Calculated properties

Task: estimate the DFT (r2SCAN) result for tetragonal Ge2 La1 Zn2 (I4/mmm).
Answer: electrons per atom (filled shells, La 5d) 2.3, band centre from the Fermi level (filled shells, La 5d) -2.95 eV, electrons per atom (filled shells, La 4f) 0.2, band centre from the Fermi level (filled shells, La 4f) -1.51 eV, electrons per atom (filled shells, Zn 3d) 9.9 and band centre from the Fermi level (filled shells, Zn 3d) -7.83 eV

Q: What does DFT (r2SCAN) give for hexagonal Cu2 Nb1 (P6/mmm)?
A: The plasma frequency is 4.90 eV, the rms Fermi velocity is 7.02 ×10⁵ m/s, the resistivity times mean free path is 16.3 ×10⁻¹⁶ Ω m², the lowest plasma frequency is 2.58 eV, the highest plasma frequency is 7.66 eV and the resistivity times mean free path along best axis is 8.21 ×10⁻¹⁶ Ω m².

Q: What does r2SCAN+rVV10 give for monoclinic C12H8Cl4N2 (C2/c)?
A: The distance to the next valence band is 0.00 eV.

Task: estimate the r2SCAN+rVV10 result for monoclinic Na3 Nd2 Te6 Y1 (C2/m) (remark: 4f levels left out).
Answer: calculated band gap 1.4 eV

Task: estimate the DFT (r2SCAN) result for tetragonal B2 N3 Ni2 Sc3 (I4/mmm).
Answer: reflectance (450 nm) 33 %, reflectance (550 nm) 34 %, reflectance (633 nm) 25 % and reflectance (650 nm) 24 %

Q: What does r2SCAN+U give for RbBa2Ni2F11 (I4/mmm)?
A: The distance to the next valence band of its spin is 0.05 eV.

Q: What does DFT (r2SCAN) give for BiNbO4 (I41/a)?
A: The mean Bader charge (Bi) is 2.11 e, the mean Bader charge (Nb) is 2.76 e and the mean Bader charge (O) is -1.22 e.

Q: What does DFT (r2SCAN) give for In2Rh2O7 (Fd-3m)?
A: The states at the Fermi level per eV per atom of its element (In 5s) is 0.081, the states at the Fermi level per eV per atom of its element (In 5p) is 0.059, the states at the Fermi level per eV per atom of its element (Rh 4d) is 1.23 and the states at the Fermi level per eV per atom of its element (O 2p) is 0.20.